DFT results

compound  space group  system  theory  remark  result
near-interface O vacancy in a-Al2O3/β-Ga2O3(-201)  -  1.9 Å into the amorphous Al2O3 from interface 2, at a site bonded to 3 Al, Fermi level at the VBM of β-Ga2O3, against O2 molecules  r²SCAN  one site in one model; not checked against measurements  formation energy, charge state +1 3.84 eV; formation energy, charge state 0 6.97 eV
dissociation of adsorbed CCHCHCCCHO into adsorbed CCHCHCCCO and H on Ir(211)  -  -  harmonic transition-state theory on rev-vdW-DF2  this method missed its lab check on barriers  decadic logarithm of the forward rate coefficient in s⁻¹ at 200 °C 7.0; decadic logarithm of the forward rate coefficient in s⁻¹ at 300 °C 8.2; decadic logarithm of the forward rate coefficient in s⁻¹ at 400 °C 9.1; log10 of the site-normalized backward rate constant in s⁻¹ at unit coverages, 300 °C 5.4
substitutional Al_Hf defect at the (100) 180° domain wall of Pca2_1 Hf0.5Zr0.5O2  -  with the tetragonal pattern kept and the polar layers in register, cations ordered in planes that alternate along c, charge -1, defect at (0, 0, 0) of the non-polar parent's cell, one defect per 51 Å² of wall  HSE06 on r²SCAN+rVV10 geometries  not checked against measurements; the two domains differ here, though by symmetry they shouldn't; uncorrected for its images' field, which can attract the wall  absolute value of the defect energy difference between the two domains 0.025 eV
gas-phase ion-pair formation e⁻ + BCl2(OEt) → BCl(OEt)⁺ + Cl⁻ + e⁻  -  -  r²SCAN-D4//ωB97X-D3(BJ)  not checked against measurements  minimum energy thermochemically required for the reaction at 0 K 8.00 eV
clean TiN(100)  -  reaction BuCHCH2 → C6H11* + H* (by C-H scission, on the surface's metal atoms; BuCHCH2 = 1-hexene), 1.16 nm² cell  optB88-vdW//r²SCAN+rVV10  r2SCAN+rVV10 missed its lab check on barriers; crowded by its periodic images  activation energy from the adsorbed state 1.38 eV
β-silicon nitride  -  defect pair of the N vacancy and a P atom occupying a Si lattice site, charge -1, spin 1/2, on the N site with 3 Si at a mean 1.74 Å, about C1 symmetry, nucleus: P with 3 N at 1.74 to 1.78 Å, part of the defect and with the most spin  r²SCAN on HSE06 geometries  this charge is never the stable one; the isotropic part lacks core polarization  isotropic ³¹P hyperfine coupling constant -153 MHz; anisotropic part of the ³¹P hyperfine tensor, (A∥ − a_iso)/2 52.8 MHz
amorphous Ga2O3  -  Ga atom (neighbours O at 1.88, 1.91, 1.94, 1.95 and 1.96 Å; nearest metal Ga at 2.83 Å; 2.47 Å from the defect) at interstitial H (charge +1; as a hydroxyl; nearest metals Ga at 2.4 Å, Ga at 2.5 Å, Ga at 3.0 Å, Ga at 3.3 Å and Ga at 3.4 Å)  LAK ΔSCF on r²SCAN geometries  not checked against measurements; a learned potential made the glass; without the cell's charged background, about 0.2 eV higher per unit of positive charge  EB(Ga 2p) − ⟨EB(Ga 2p, defect-free film)⟩ 0.38 eV
a-InGaZnO4 (cooling rate 270 K/ps)  -  O atom (bonded to 2 In and 1 Ga; 3.45 Å from the defect) at interstitial H (charge -1; as a hydroxyl; nearest metals Ga at 2.4 Å, In at 2.5 Å, Zn at 2.5 Å, In at 2.8 Å and In at 2.8 Å)  r²SCAN  such values missed their lab check; a learned potential made the glass; metals trap two of the electrons, and in HSE06 such forms are almost never as stable as charge +1; includes a lasting rearrangement of the glass; the sign means little, as η is near 1  ¹⁷O quadrupole coupling C_Q (eQV_zz/h) -3.07 MHz; ηQ 0.98
OH-terminated amorphous Al2O3 (7.2 OH nm⁻²)  -  reaction O-H* + MoCl5 → O-MoCl4* + HCl at a full inhibitor layer of butanoic acid (bound by nPrCOOH + OH* → C4H7O2* + H2O; 4.5 per nm²), less one molecule per cell,, 1.11 nm² cell  rev-vdW-DF2//r²SCAN+rVV10  not checked against measurements; an unconfirmed saddle; one patch of a glass that a learned potential made; the reference layer relaxed to a lower form; the slab has a lower form  transition-state energy referenced to the reactants at infinite separation 0.73 eV; activation energy from the adsorbed state 1.93 eV; change in transition-state energy due to the inhibitor (inhibited − uninhibited, most favorable site on each) 1.75 eV
OH-terminated amorphous HfO2 (6.7 OH nm⁻²)  -  reaction O-H* + MoF6 → O-MoF5* + HF (with that O pulled off the surface), 1.19 nm² cell, gas at 10 Pa  transition-state theory on optB88-vdW//r²SCAN+rVV10  r2SCAN+rVV10 missed its lab check on sticking probabilities; a higher saddle may lie on the way; a lower path may exist; includes a rearrangement of the surface; one patch of a glass that a learned potential made; other bonds change too; with estimated vibrations  Arrhenius activation energy of the surface reaction starting from the adsorbed state at 250 °C 0.87 eV; base-10 logarithm of the unimolecular rate constant from the adsorbed state in s⁻¹ at 250 °C 3.9
amorphous SiO2 with one OH group per six Si atoms (Si36O75H6 model)  -  one HF molecule, at one cell's bottleneck, in a ring of 11 Si and 11 O atoms, centred 1.67 Å from the nearest atom of the undisturbed glass, closest contact H to O 1.47 Å  transition-state theory on r²SCAN+rVV10  not checked against measurements; the glass is a bond-switching model; may hold only below about 10^1 Pa; uncertain by an order of magnitude or more; a real film may be far more permeable  log_10 of the 25 °C dilute-gas permeability through that cell, expressed in mol s⁻¹ m⁻¹ Pa⁻¹ -18.2
Ta(NMe2)5 adsorbed on bare AlN(10-10)  -  coverage 0.59 per nm², intact  HSE06-D3//r²SCAN+rVV10  not checked against measurements; partly dissociated, with a bond stretched by over 18%; at best metastable, as a reacted form is lower in r2SCAN+rVV10  E_slab+ads − E_slab − E_ads,free -3.72 eV
In-Sb bond breaking by HF(aq) in InSb modeled as an InCl2(H2O)-SbH2 cluster  -  3 further explicit waters, etchant at 1 mol/L, a path on which the metal first binds the new group  LC-ωPBE-D3(BJ)/SMD//B3LYP-D4  this method missed its lab check; includes the metal's uptake of water; the metal may hold too few waters  Gibbs energy change ΔG for forming the prereaction complex from the separated reactants at 25 °C 9.7 kJ mol⁻¹; G_rel of the 1st TS (forming In–F bond, 25 °C, zero at separated reactants) 30.4 kJ mol⁻¹; Gibbs free energy at 25 °C of intermediate Int1 (after the metal binds a new ligand other than water, before bond cleavage) referenced to the infinitely separated reactants 18.1 kJ mol⁻¹; ΔG‡(TS2, H transfer) measured from the separated reactants at 25 °C 81.7 kJ mol⁻¹; ΔG of the second intermediate vs. separated reactants (bond intact, new ligand other than H2O on the metal, 25 °C) 34.7 kJ mol⁻¹; Gibbs free energy of the product complex relative to the separated reactants at 25 °C 29.3 kJ mol⁻¹
GaH⁻ formation by gas-phase elimination of atomic Br from GaHBr⁻  -  -  ωB97M-V//ωB97X-D3(BJ)  not checked against measurements  dissociation energy D_0 4.27 eV
aluminium iodide  P2_1/c  -  RPBE//rev-vdW-DF2  not checked against measurements  Gf at 200 °C vs. solid Al and I2 gas at 1 bar (harmonic) -0.407 eV/atom; Gf at 300 °C vs. solid Al and I2 gas at 1 bar (harmonic) -0.353 eV/atom; Gf at 400 °C vs. solid Al and I2 gas at 1 bar (harmonic) -0.300 eV/atom
clean GaN(10-10) surface  -  ordered monolayer of the thiol C18H38S (R-SH → RS* + H*, R = octadecyl, H* on a surface anion), 3.04 molecules per nm², 1 per cell  BEEF-vdW on rev-vdW-DF2 geometries  not checked against measurements  monolayer formation energy per molecule from the uncoated substrate and the vapor (negative values favorable) -3.64 eV